Simulation summary

Formula  System  Method  Remark  Result
amorphous InGaZnO4 with a low mass density of 5.24 g cm⁻³  In atom (with a share of the trapped electrons; neighbours O at 2.16, 2.19, 2.29 and 2.33 Å; nearest metal Ga at 2.70 Å; 4.15 Å from the defect) at interstitial H (charge -1; as a hydroxyl; nearest metals In at 2.4 Å, In at 2.5 Å, Zn at 2.6 Å, Zn at 2.8 Å and Ga at 3.1 Å)  LAK on r2SCAN geometries  such values missed their lab check, which had only other elements; a learned potential made the glass; metals trap two of the electrons, and in HSE06 such forms are almost never as stable as charge +1; includes a lasting rearrangement of the glass  nuclear quadrupole interaction constant C_Q(¹¹⁵In) -300 MHz; electric field gradient asymmetry parameter 0.36
non-crystalline In-Ga oxide of metal composition In:Ga = 3:1  In atom (bonded to 6 O; 3.73 Å from the defect) at an O vacancy (charge 0; the missing O was bonded to 3 In; nearest metals In at 1.7 Å, In at 2.0 Å, In at 2.1 Å, In at 3.7 Å and In at 3.7 Å)  LAK on r2SCAN geometries  such values missed their lab check, which had only other elements; a learned potential made the glass; the structure isn't a minimum in HSE06; it may ionize in a larger cell  nuclear quadrupole interaction constant C_Q(¹¹⁵In) -236 MHz
glassy In2O3  In atom (bonded to 5 O at 2.11 to 2.17 Å), defect-free, quenched sample 4  HSE06 on r2SCAN geometries  such values missed their lab check, which had only other elements; a learned potential made the glass  nuclear quadrupole interaction constant C_Q(¹¹⁵In) 293 MHz